First-principles data

the reaction Mo(N(CH3)2)4* → Mo(CH3NCH2)(N(CH3)2)3* + H* on Mo(321) precovered with 5.4 Si per nm² (1.67 nm² cell) was studied in r²SCAN+rVV10//rev-vdW-DF2 (remark: the same calculation in rev-vdW-DF2 missed its lab check on clean surfaces' barriers), where its barrier height from the adsorbed reactant to the transition state equals 0.65 eV and its E_TS relative to the gas-phase reactant equals -0.79 eV.
Within RPBE//rev-vdW-DF2, the reaction HCl* → Cl* + H* on Si-terminated CoSi2(111) precovered with 5.4 N per nm² (1.12 nm² cell) (remark: the surface itself rearranges; the layer rearranges into a lower form than its reference; an adsorbed state may be short-lived; only a state on top of the layer, and a chemisorbed one may have been missed; counts from the reactant's rearranged layer; may include a further rebuilding of the surface; the layer is metastable) is found to have a barrier height from the adsorbed reactant to the transition state of 0.34 eV.
the surface reaction cyclo[CH(SiI)CHCHCHCH]* → (Cp)* + SiI* on ZrSi2(021) (Si-terminated, lattice axes ordered c < a < b) was studied in optB88-vdW//rev-vdW-DF2 (remark: the same calculation in rev-vdW-DF2 missed its lab check), where its barrier height from the adsorbed reactant to the transition state equals 0.24 eV.
the reaction Rh(MeCp)(chd)* → Rh(cyclo[CH2CHCHCHCHCH])(MeCp)* + H* on Rh(211) precovered with 1.7 (MeCp) per nm² (1.78 nm² cell, chd: 1,3-cyclohexadiene) was studied in RPBE//rev-vdW-DF2 (remark: an adsorbed state may be short-lived; the layer has a lower arrangement that the search missed; the barrier may be too high, as the path starts above the reactants' lowest state; the saddle has no imaginary mode on a rigid slab; DFT didn't follow the whole path; the reactant is unbound in this method, so this means little), where its barrier height from the adsorbed reactant to the transition state equals 1.96 eV.
the reaction Ru(dmbd)(CO)3* → Ru(CO)3* + dmbd* on Al/Ru-terminated RuAl(110) (dmbd: 2,3-dimethylbutadiene) was studied in optB88-vdW//rev-vdW-DF2 (remark: the same calculation in rev-vdW-DF2 missed its lab check; only an estimate, as no saddle converged), where its barrier height from the adsorbed reactant to the transition state equals 1.21 eV and its E_TS relative to the gas-phase reactant equals -1.61 eV.
the reaction Al(N(CH3)2)2(EtCp)* → Al(N(CH3)2)(EtCp)* + N(CH3)2* on Al-terminated NiAl(100) was studied in rev-vdW-DF2 (remark: this method missed its lab check; an adsorbate's ring lies on the surface, and has nearly left its metal), where its barrier height from the adsorbed reactant to the transition state equals 0.84 eV.
Within rev-vdW-DF2, H atom transfer from adsorbed CH2NH to the Al-terminated Ni2Al3(10-11) surface, leaving CHNH* (remark: this method missed its lab check) is found to have a barrier height from the adsorbed reactant to the transition state of 0.77 eV and an E_TS relative to the gas-phase reactant of -1.85 eV.
Within r²SCAN+rVV10//rev-vdW-DF2, the reaction IrCp(CO)2* → Ir(CO)2* + (Cp)* on Ir(111) precovered with 5.6 CO per nm² (1.61 nm² cell) (remark: the same calculation in rev-vdW-DF2 missed its lab check on clean surfaces' barriers; an adsorbate's ring lies on the surface, and has nearly left its metal) is found to have a barrier height from the adsorbed reactant to the transition state of 0.51 eV.
the reaction CH3* → CH2* + H* on Al-terminated Al3Ta(110) precovered with 8.6 CH3 per nm² (1.4 nm² cell) was studied in RPBE//rev-vdW-DF2 (remark: the layer has a lower arrangement that the search missed; the layer rearranges into a higher form than its reference, and a lower one may exist; a lower path, on which other bonds change too, may exist; the barrier may be too low, as DFT didn't follow the whole path), where its barrier height from the adsorbed reactant to the transition state equals 0.90 eV and its transition-state destabilisation relative to the clean surface, both energies referenced to the gas (positive = less stable) equals 0.91 eV.
the elementary step Si3H8* → SiH3SiHSiH3* + H* on the Si termination of TaSi2(10-12) at 7.9 nm⁻² Br precoverage (1.53 nm² cell) was studied in optB88-vdW//rev-vdW-DF2 (remark: the same calculation in rev-vdW-DF2 missed its lab check on clean surfaces' barriers; the surface itself rearranges; an adsorbed state may be short-lived; it may split as it lands; the layer has a lower arrangement that the search missed; the layer rearranges into a higher form than its reference, and a lower one may exist; may include a further rebuilding of the surface; only an estimate, as no saddle converged), where its barrier height from the adsorbed reactant to the transition state equals 1.93 eV.
the PtO(cod)* → Pt(cod)* + O* step on the (111) facet of Pt (cod: 1,5-cyclooctadiene) was studied in rev-vdW-DF2 (remark: this method missed its lab check), where its barrier height from the adsorbed reactant to the transition state equals 0.12 eV.
the reaction Pt(CH3)3(Cp)* → Pt(cyclo[CCHCHCHCH])(CH3)3* + H* on Si-terminated PtSi(011) (axes b < a < c) precovered with 2.5 H per nm² (1.58 nm² cell) was studied in rev-vdW-DF2 (remark: this method missed its lab check on clean surfaces' barriers), where its barrier height from the adsorbed reactant to the transition state equals 0.59 eV and its transition-state destabilisation relative to the clean surface, both energies referenced to the gas (positive = less stable) equals -0.03 eV.
Within rev-vdW-DF2, N2H4(a) → NH2NH(a) + H(a) on the Ru(10-15) surface with a preadsorbed oxygen density of 8.9 atoms/nm² (1.35 nm² cell) (remark: this method missed its lab check on clean surfaces' barriers; the layer rearranges into a higher form than its reference, and a lower one may exist; the search may have missed a lower arrangement of the layer) is found to have a barrier height from the adsorbed reactant to the transition state of 1.35 eV, an activation energy of the reverse reaction from the separately adsorbed products of 0.75 eV and a transition-state destabilisation relative to the clean surface, both energies referenced to the gas (positive = less stable) of 0.54 eV.
AlH2F* dissociation to AlH2* + F* on the (110) face of Al-terminated D0₂₃ (ZrAl3-type) ZrAl3 was studied in r²SCAN+rVV10//rev-vdW-DF2 (remark: the same calculation in rev-vdW-DF2 missed its lab check), where its barrier height from the adsorbed reactant to the transition state equals 0.60 eV and its E_TS relative to the gas-phase reactant equals -1.72 eV.
the reaction Cu(CH3C(O)CHC(CH2)O)(P(CH3)3)* → Cu(P(CH3)3)* + CH3C(O)CHC(CH2)O* on Al/Cu-terminated θ-CuAl2(101) was studied in r²SCAN+rVV10//rev-vdW-DF2 (remark: the same calculation in rev-vdW-DF2 missed its lab check; the saddle has no imaginary mode on a rigid slab; DFT didn't follow the whole path; an earlier saddle may be higher), where its barrier height from the adsorbed reactant to the transition state equals 0.42 eV.
Within RPBE//rev-vdW-DF2, TiBr4* → TiBr3* + Br* on Si-terminated C54-TiSi2(111) with 17.6 H/nm² preadsorbed (1.36 nm² cell) (remark: the surface itself rearranges; an adsorbed state may be short-lived; the layer has a lower arrangement that the search missed; the search may have missed a lower arrangement of the layer; may include a further rebuilding of the surface; the reactant is unbound in this method, so this means little) is found to have a barrier height from the adsorbed reactant to the transition state of 1.09 eV.
the reaction SiH3Cl* → SiH2Cl* + H* on Co/Si-terminated CoSi(100) precovered with 0.6 iPr-dad per nm² (1.56 nm² cell, iPr-dad: 1,4-diisopropyl-1,4-diazabutadiene) was studied in RPBE//rev-vdW-DF2 (remark: it may split as it lands), where its barrier height from the adsorbed reactant to the transition state equals 0.34 eV.
CH3Br* dissociation to CH3* and Br* on the Mo/N termination of β-Mo2N(001) was studied in RPBE//rev-vdW-DF2 (remark: a structure isn't fully relaxed), where its barrier height from the adsorbed reactant to the transition state equals 0.46 eV and its E_TS relative to the gas-phase reactant equals 0.24 eV.
the reaction Hf(NH3)I3* → Hf(NH3)I2* + I* on Hf/N-terminated HfN(100) was studied in rev-vdW-DF2 (remark: this method missed its lab check), where its barrier height from the adsorbed reactant to the transition state equals 0.21 eV.
the reaction Mo((CH3)3CN)2(N(CH3)2)2* → Mo((CH3)3CN)2(CH3NCH2)(N(CH3)2)* + H* on Si-terminated tetragonal MoSi2(112) precovered with 4.8 CH3 per nm² (1.65 nm² cell) was studied in optB88-vdW//rev-vdW-DF2 (remark: the same calculation in rev-vdW-DF2 missed its lab check on clean surfaces' barriers; the barrier may be too high, as the path starts above the reactants' lowest state; the surface itself rearranges; the layer rearranges into a higher form than its reference, and a lower one may exist), where its barrier height from the adsorbed reactant to the transition state equals 1.78 eV and its E_TS relative to the gas-phase reactant equals 0.92 eV.